Calculations on a 2D slab of vanadium diselenide with optB88-vdW yield a work function of 5.2 eV.

With DFT (LDA), we obtain for a 2D slab of Cd2SSe (remark: doubtful) an electron affinity of 5.0 eV.